DFT results

optB88-vdW//rev-vdW-DF2 predicts that the reaction MoCp(NO)* → Mo(NO)* + (Cp)* on Mo(321) (remark: the same calculation in rev-vdW-DF2 missed its lab check; DFT didn't follow the whole path) has a reaction barrier measured from the adsorbed reactant of 0.70 eV.

optB88-vdW//rev-vdW-DF2 predicts that the Cl-transfer step from adsorbed CH3Cl to the Ir(111) surface, CH3Cl* → CH3* + Cl* (remark: the same calculation in rev-vdW-DF2 missed its lab check; a stray imaginary mode, so a lower structure may lie near; the program warned about an electronic state) has a reaction barrier measured from the adsorbed reactant of 1.13 eV and a TS energy vs. gas-phase reactant of 0.54 eV.

rev-vdW-DF2 gives the reaction (Cp)* → cyclo[CCHCHCHCH]* + H* on Ru(10-11) (remark: this method missed its lab check) a reaction barrier measured from the adsorbed reactant of 0.65 eV.

optB88-vdW//rev-vdW-DF2 predicts that the reaction Cu(cod)* → Cu* + cod* on Cu(111) (cod: 1,5-cyclooctadiene) (remark: the same calculation in rev-vdW-DF2 missed its lab check) has a reaction barrier measured from the adsorbed reactant of 0.80 eV.

r2SCAN+rVV10//rev-vdW-DF2 predicts that the elementary step TiHI3* → TiI3* + H* on the Al-terminated (110) surface of γ-TiAl (remark: the same calculation in rev-vdW-DF2 missed its lab check; the energy of spin polarization is rev-vdW-DF2's; the slab's lower magnetic state isn't used) has a reaction barrier measured from the adsorbed reactant of 0.34 eV.

r2SCAN+rVV10//rev-vdW-DF2 gives the reaction Rh(cyclo[C(CH2)CHCHCHCH])* → Rh* + cyclo[C(CH2)CHCHCHCH]* on Rh(211) (remark: the same calculation in rev-vdW-DF2 missed its lab check; the slab's lower magnetic state isn't used) a reaction barrier measured from the adsorbed reactant of 0.49 eV.

optB88-vdW//rev-vdW-DF2 predicts that the reaction MoO(NH2)* → MoO(NH)* + H* on Mo/N-terminated β-Mo2N(001) (remark: the same calculation in rev-vdW-DF2 missed its lab check; the program warned about an electronic state) has a reaction barrier measured from the adsorbed reactant of 1.18 eV.

rev-vdW-DF2 predicts that the H-transfer step from adsorbed CH3NHCHC to the Ni(111) surface, CH3NHCHC* → CH2NHCHC* + H* (remark: this method missed its lab check) has a reaction barrier measured from the adsorbed reactant of 0.76 eV.

rev-vdW-DF2 gives the reaction Si2* → 2 Si* on Si-terminated MnP-type RhSi(011) (axes b < a < c) (remark: this method missed its lab check) a reaction barrier measured from the adsorbed reactant of 0.09 eV.

RPBE//rev-vdW-DF2 gives the H-transfer step from adsorbed CNH2 to the Co(0001) surface, CNH2* → CNH* + H* a reaction barrier measured from the adsorbed reactant of 1.35 eV.

rev-vdW-DF2 predicts that the reaction C6H6* → cyclo[CCHCHCHCHCH]* + H* on Si-terminated C54-TiSi2(111) (remark: this method missed its lab check) has a reaction barrier measured from the adsorbed reactant of 1.08 eV and a TS energy vs. gas-phase reactant of 0.61 eV.

rev-vdW-DF2 gives dissociation of adsorbed TaHI4 into TaI4* and H* on Al-terminated Al3Ta(110) (remark: this method missed its lab check) a reaction barrier measured from the adsorbed reactant of 0.49 eV.